With DFT-LDA, we obtain for BaSnO3 in its perovskite form ((111) film at +2% biaxial strain, space group R-3c, pseudocubic axes a ≤ b ≤ c) (remark: the same calculation in r2SCAN+rVV10 missed its lab check; functionals give different space groups; r2SCAN+rVV10 missed a lab check of how strain shifts anatase's soft mode) a Δε_soft/ε_ion along a of 0.26 and a Δε_soft/ε_ion along b of 0.26.
Calculations on BaTiO3 in its perovskite form ((110) film at 0% biaxial strain, space group R3m, pseudocubic axes a ≤ b) with r2SCAN+rVV10 (remark: this method missed its lab check; the cell is polar, so this may be a frozen ferroelectric's response; r2SCAN+rVV10 missed a lab check of how strain shifts anatase's soft mode) yield a Δε_soft/ε_ion along a of 0.22 and a Δε_soft/ε_ion along b of 0.22.